Calculations on monoclinic Ce$_5$Cr$_2$S$_{12}$ (C2/m, monoclinic) with r²SCAN yield a plasma frequency of 0.18 eV, a rms Fermi velocity of 0.14 ×10⁵ m/s, a resistivity times mean free path of 253 ×10⁻¹⁶ Ω m², a lowest plasma frequency of 0.15 eV, a highest plasma frequency of 0.22 eV and a resistivity times mean free path along best axis of 174 ×10⁻¹⁶ Ω m².